Computed values

crystal, space group, case, functional, isotropic ¹¹B hyperfine coupling a [MHz], axial ¹¹B hyperfine coupling b (A∥ = a + 2b) [MHz], quadrupole coupling eQVzz/h of ¹¹B [MHz], net spin on the atom (in its Voronoi cell) [electrons]
h-BN, P6₃/mmc, "defect pair of C substituting for B and C substituting for N, at the measured lattice, charge +1, spin 1/2, about C2v symmetry, nucleus: B with 3 N at 1.43 to 1.51 Å, 2.85 Å from the atom with the most spin, mean of 2 alike", DD-PBE0 on HSE06 geometries, -3.01, -0.36, 3.61, 0.005